Q: What does HISS give for hydrogen interstitial defect in a-In-Ti-O, In/Ti = 5/1 (155-atom sample no. 2) (remark: a learned potential made the glass; the activation energy is too high, to judge by measurements on In-Ga-Zn oxides)?
A: The percolation threshold energy for long-range hopping above the most stable site, charge state +1 is 1.64 eV.

Q: What does DD-PBE0 give for interstitial H in amorphous In-Si oxide (In:Si = 5:1) (155-atom sample no. 5) (remark: a learned potential made the glass; the activation energy is too high, to judge by measurements on In-Ga-Zn oxides)?
A: The percolation threshold energy for long-range hopping above the most stable site, charge state +1 is 1.26 eV.

Q: What does r2SCAN give for hydrogen interstitial defect in a-In-Ga-O, In/Ga = 1/1 (180-atom sample no. 1) (remark: a learned potential made the glass; the activation energy is too high, to judge by measurements)?
A: The percolation threshold energy for long-range hopping above the most stable site, charge state +1 is 1.24 eV.

Task: estimate the HSE06 result for hydrogen interstitial defect in a-In-Ga-O, In/Ga = 1/2 (180-atom sample no. 2) (remark: a learned potential made the glass; the activation energy is too high, to judge by measurements).
Answer: percolation threshold energy for long-range hopping above the most stable site, charge state +1 1.19 eV